DFT results

A Fe atom occupying a Ta lattice site (FeTa) in Ta4N5 [I4/m, No. 87] was studied in RPBE on r2SCAN geometries (remark: not checked against measurements), where its Fe impurity formation energy, referenced to bulk Fe and bulk Ta equals 2.51 eV.
Within HSE06, Pca2₁ HfO2 with Ca on 6.25% and Ta on 12.5% of the cation sites (zero external stress, one Hf26Ta4Ca2O64 SQS supercell, one domain, index 1 for the long axis and 3 for the polar axis, pointing along P relative to fluorite) (remark: not checked against measurements) is found to have a 33 component of the piezoelectric strain tensor d of -1.3 pm/V, a 31 component of the piezoelectric strain tensor d of -5.8 pm/V, a 32 component of the piezoelectric strain tensor d of -1.4 pm/V, a 15 component of the piezoelectric strain tensor d of -3.3 pm/V, a 24 component of the piezoelectric strain tensor d of 8.8 pm/V and an effective thin-film piezoelectric constant d33,f, clamped in plane, along c of -3.19 pm/V.
Within r2SCAN on HSE06 geometries, the Mg-C pair (MgSi–CN) in β-silicon nitride [P63/m, No. 176] (charge 0, spin 1/2, on the N site with 3 Si at a mean 1.73 Å, about C1 symmetry, nucleus: Si with 3 N at 1.71 to 1.73 Å and 1 C at 1.91 Å, 1.91 Å from the atom with the most spin, the higher in isotropic coupling's size of 2 such) is found to have a Voronoi spin population of the atom of -0.001 electrons.
Within RPBE//rev-vdW-DF2, the elementary step BHN(C(CH3)(NCH3))(CH3)* → BN(C(CH3)(NCH3))(CH3)* + H* on the (10-11) surface of ruthenium is found to have an activation energy from the adsorbed reactant of 0.07 eV.
A Ta atom occupying a Si lattice site (TaSi) in TiSi2 (titanium disilicide) [Cmcm, No. 63] (most stable of the symmetry-inequivalent sites) was studied in optB86b-vdW on r2SCAN geometries (remark: not checked against measurements), where its Ta impurity formation energy, referenced to bulk Ta and bulk Si equals 1.22 eV.
The Li-Li pair (LiZn–LiZn) in zincite (zinc oxide) (charge -1, spin 1/2, about C1 symmetry, nucleus: Zn with 4 O at 1.94 to 1.99 Å, 1.99 Å from the atom with the most spin) was studied in HSE06 (remark: the isotropic part lacks core polarization), where its isotropic hyperfine coupling constant of ⁶⁷Zn equals -19.3 MHz and its ⁶⁷Zn anisotropic hyperfine constant b (A∥ = a + 2b) equals 2.17 MHz.
The Pt-Bi pair (PtSi–BiSi) in diamond cubic silicon [Fd-3m, No. 227] (lowest formation energy configuration for each q) was studied in HSE06 (remark: the spin is unsure; it may have changed its form), where its charge transition level ε(+1/0) relative to the VBM at -2% biaxial strain in the (001) plane, most favorable defect orientation equals 0.473 eV and its defect level E(+1/0) − E_v in the most stable orientation, uniaxially stressed along [110] to +1% strain equals 0.495 eV.
Within r²SCAN, a Zn atom (neighbours O at 1.90, 1.91, 2.02 and 2.04 Å; nearest metal Zn at 2.86 Å; 2.56 Å from the defect) at interstitial H (charge +1; as a hydroxyl; nearest metals Zn at 2.3 Å, Zn at 2.4 Å, Zn at 2.6 Å, In at 2.8 Å and Zn at 3.0 Å) in amorphous In-Ga-Zn oxide (In:Ga:Zn = 5:1:3) (remark: such values missed their lab check; a learned potential made the glass) is found to have a nuclear quadrupole coupling constant C_Q of ⁶⁷Zn of -21.0 MHz and a quadrupole asymmetry parameter η of 0.62.
the reaction Al(CH3)3* → Al(CH3)2* + CH3* on the Al/Ir termination of IrAl(110) precovered by Cl at 7.8 per nm² (simulation cell of 1.02 nm² in the surface plane) was studied in harmonic transition-state theory on rev-vdW-DF2 (remark: this method missed its lab check on clean surfaces' barriers; the layer rearranges into a higher form than its reference, and a lower one may exist; only an estimate, as no saddle converged), where its log10 of the backward rate constant in site⁻¹ s⁻¹ at 300 °C and unit coverages equals 9.7.
the reaction Hf(MeCp)(NH)* → Hf(NH)* + (MeCp)* on Hf/N-terminated HfN(100) was studied in r2SCAN+rVV10//rev-vdW-DF2 (remark: this method puts whole depositions too far uphill), where its reaction energy for separately adsorbed reactants and products equals 1.17 eV.
Pt on Co's site near Co on Si's site in CoSi2 [Fm-3m] was studied in PBEsol (remark: not checked against measurements), where its E_f − E_f(Pt_Si) equals 0.36 eV.
the reaction Cu(acac)2* → Cu(CH3C(O)CHC(CH2)O)(acac)* + H* on Al-terminated θ-CuAl2(001) precovered with 1.6 CH3CH(CH2)CH3 per nm² (1.83 nm² cell, acac: acetylacetonate) was studied in r2SCAN+rVV10//rev-vdW-DF2 (remark: the same calculation in rev-vdW-DF2 missed its lab check on clean surfaces' barriers; the surface itself rearranges; a bond is so stretched that an adsorbate may be little more than its pieces; the layer rearranges into a lower form than its reference; an adsorbed state may be short-lived; it may split as it lands; counts from the reactant's rearranged layer), where its activation energy from the adsorbed reactant equals 1.12 eV.